{"formula": "MgNiO2", "sg": "C2/m", "xc": "r2SCAN+U", "largest site-resolved magnetic moment [μB]": 1.67, "magnetization [T]": 0.00, "energy gain of the FM state over the most stable alternative spin configuration [meV per magnetic atom]": -63}
{"formula": "Mn2Co2PtSb2", "sg": "P-4m2", "xc": "r2SCAN", "largest site-resolved magnetic moment [μB]": 3.86, "magnetization [T]": 1.08, "unsigned degree of spin polarisation at E_F [%]": 17, "energy gain of the FM state over the most stable alternative spin configuration [meV per magnetic atom]": 12.8}
{"formula": "K2VO(P2O7)", "sg": "P4bm", "xc": "r2SCAN+U", "remark": "the magnetic order is undecided", "largest site-resolved magnetic moment [μB]": 0.71, "magnetization [T]": 0.00, "energy gain of the FM state over the most stable alternative spin configuration [meV per magnetic atom]": -1}
{"formula": "monoclinic NaCaMnV2P3O12", "sg": "C2/c, no. 15", "xc": "r2SCANh", "largest site-resolved magnetic moment [μB]": 4.27, "magnetization [T]": 0.00, "energy gain of the FM state over the most stable alternative spin configuration [meV per magnetic atom]": -52}
{"formula": "tetragonal Mg10Y2LiSi", "sg": "P4/nmm, no. 129", "xc": "r2SCAN", "remark": "the magnetic order is undecided", "largest site-resolved magnetic moment [μB]": 0.15, "magnetization [T]": 0.02, "unsigned degree of spin polarisation at E_F [%]": 3}
{"formula": "rhombohedral Mo2V2Ni6O17", "sg": "R32, no. 155", "xc": "r2SCAN+U+rVV10", "largest site-resolved magnetic moment [μB]": 1.68, "magnetization [T]": 0.00, "energy gain of the FM state over the most stable alternative spin configuration [meV per magnetic atom]": -16.4}
{"formula": "YCr4C4", "sg": "I4/m", "xc": "r2SCAN", "largest site-resolved magnetic moment [μB]": 0.86, "magnetization [T]": 0.43, "unsigned degree of spin polarisation at E_F [%]": 40, "energy gain of the FM state over the most stable alternative spin configuration [meV per magnetic atom]": 14}
{"formula": "rhombohedral IrOsY", "sg": "R-3m, no. 166", "xc": "r2SCAN", "remark": "the magnetic order is undecided", "largest site-resolved magnetic moment [μB]": 0.08, "magnetization [T]": 0.02, "unsigned degree of spin polarisation at E_F [%]": 8, "energy gain of the FM state over the most stable alternative spin configuration [meV per magnetic atom]": 1}